First-principles data

ordered Hf0.25Ti0.75O2 [C222, no. 21], +2.25% [100] uniaxial strain / DFT (LDA) / electron effective mass 0.60 m_0
ordered PbS0.5Se0.5, 2D form, in-plane ε_xx = ε_yy = +0.5% / DFT-PBEsol (remark: doubtful) / electron effective mass 0.14 m_0
Bi2FeAlO6 [R-3], -2% biaxial strain in the (0001) plane / LDA+U / electron effective mass 0.60 m_0
α-lead(II) oxide / optB88-vdW / electron effective mass 0.38 m_0
ScAl5N6 [R3] / DFT-PBE / electron effective mass 0.31 m_0
Sr2CrN3 [P-1, no. 2], at 3 gigapascals / DFT (r2SCAN) / electron effective mass 1.34 m_0
PbZnO2 [P4mm], +1.2% uniaxial strain along [110] / DFT (LDA) (remark: doubtful) / electron effective mass 0.75 m_0
α-Bi2SeO5 [Aem2, no. 39], ε_biax = -3% in the (100) plane / DFT (LDA) / electron effective mass 0.68 m_0
cadmium sulfide [P6_3mc, no. 186], ε_biax = +1% in the (10-10) plane / DFT-PBEsol / electron effective mass 0.11 m_0 [expt.: unstrained CdS (phase not stated): electron mass = 0.2 m_e (isotropic)]
AlB3P4 [P-43m, no. 215] / DFT (LDA) / electron effective mass 0.33 m_0
HfSiO4 [C2221] / DFT-PBE / electron effective mass 0.66 m_0
AlGaO3 [R-3, no. 148], biaxially strained by +3% in the (0001) plane, cell otherwise fixed / DFT (LDA) / electron effective mass 0.29 m_0
SnHfS4, 2D form, using the SnPtS4 cell parameters / DFT-PBEsol (remark: doubtful: the gap is so narrow that the bands may be inverted) / electron effective mass 0.30 m_0
gamma-copper(I) bromide / DFT-PBE / electron effective mass 0.13 m_0 [expt.: electron mass = 0.28 m_e]
Cd4Mg3SeTe6 [R3m, no. 160] / DFT-PBE / electron effective mass 0.12 m_0
monoclinic NaOH [P21/m], -2% biaxial strain in the (001) plane / DFT-PBEsol / electron effective mass 0.47 m_0
Ruddlesden-Popper Sr2ZrO4 [I4/mmm, no. 139] / DFT (LDA) (remark: doubtful) / electron effective mass 0.50 m_0
sodium manganese dioxide [P-1, no. 2] / DFT (r2SCAN) / electron effective mass 1.73 m_0
LuYO3 [P3m1], on the lattice of LaYO3 / DFT-PBEsol / electron effective mass 0.36 m_0
Sn2PO4Cl [Ama2], +1.6% biaxial strain in the (001) plane, other dimensions held / DFT-PBEsol / electron effective mass 0.59 m_0
yttrium chloride [P6_3/m, no. 176] / DFT (r2SCAN) / electron effective mass 1.26 m_0
Tl2Y2S3O [Pm, no. 6] / DFT-PBEsol / electron effective mass 0.65 m_0
Fe2P-type barium chloride, -1.5% [11-20] uniaxial strain / LAK / electron effective mass 0.58 m_0
Al2InN3 [P-3m1, no. 164] / DFT (LDA) / electron effective mass 0.41 m_0
zinc blende aluminum arsenide, biaxially strained by +1.6% in the (110) plane, cell otherwise fixed / DFT (r2SCAN) (remark: doubtful) / electron effective mass 0.32 m_0 [expt.: unstrained AlAs (zincblende, F-43m): electron mass = 0.35 m_e (300 K)]
rubidium cadmium fluoride [Pm-3m, no. 221] / DFT (LDA) / electron effective mass 0.42 m_0
ScPb2NbO6 [Amm2, no. 38], ε_biax = -4.5% in the (100) plane / DFT-PBE (remark: doubtful) / electron effective mass 1.27 m_0
ordered Sn0.5Ge0.5S0.5Se0.5 [Pmc2_1, no. 26], ε_biax = +2% in the (001) plane / PW91 / electron effective mass 0.29 m_0
TiGeSi2O8 [P3m1, no. 156] / r2SCAN+rVV10 (remark: doubtful) / electron effective mass 5.01 m_0
ordered Ge0.5Sn0.5I2, 2D form / DFT-PBE / electron effective mass 0.26 m_0
GaYAs2 [P3m1] / DFT-PBE (remark: doubtful: the gap is so narrow that the bands may be inverted) / electron effective mass 0.05 m_0
MgPbSSe [R3m, no. 160] / revPBE / electron effective mass 0.30 m_0